[HSE06@PBE] Rb2PbCdCl6 [P4/mmm]: calculated band gap = 1.8 eV
[DFT (LDA)] h-BN [P63/mmc], starting from the P63/mmc structure: calculated band gap = 3.4 eV [expt.: band gap 6.0 eV (hexagonal, direct)]
[PET-OMAD-S (machine-learned potential)] ordered CdS0.8Se0.2 [Cm], +3% (010) biaxial strain, out-of-plane dimension fixed: energy relative to the unstrained cell = 17.45 meV/atom, mean in-plane stress, positive in tension = 3.456 GPa
[DFT-PBE] A-La2O3: lattice constant a = 3.938 Å, lattice constant c = 6.182 Å, density = 6.517 g/cm³, mean distance to the nearest neighbour = 2.443 Å, shortest distance from O to its first shell of neighbours = 2.368 Å, longest distance from O to its first shell of neighbours = 2.740 Å [expt.: a = 3.945, c = 6.151 Å (hexagonal), density 6.51 g/cm³ (hexagonal, X-ray)]
[PET-MAD-S 1.6 (machine-learned potential)] Ga5InN6 [P3m1], +0.5% biaxial strain parallel to (0001): volume = 12 Å³ per atom
[rSCAN] CaIn2Si2 [P4mm], +2% biaxial strain parallel to (001): density of states within about 0.2 eV of the Fermi level = 0.189 states/eV per atom
[GW (G0W0@PBEsol)] SrCdF4 [R-3m]: calculated smallest direct gap = 7.514 eV
[DFT-PBEsol] orthorhombic ZnSiN2: calculated band gap = 3.2 eV
[PET-OMat-S (machine-learned potential)] ordered Si0.5Sn0.5 [P63/mmc]: energy relative to the P-3m1 structure = 142.7 meV/atom
[DFT-PBEsol] La2ScAlO6 [R-3], +1% biaxial strain in the (0001) plane: volume = 12 Å³ per atom
[PET-OMat-S (machine-learned potential)] InGaNAs [Pmm2]: lowest optical phonon at the zone centre (negative if imaginary) = 88.06 cm⁻¹
[DFT-r2SCAN] GaAlNAs [P3m1]: density of states within about 0.4 eV of the Fermi level = 0.086 states/eV per atom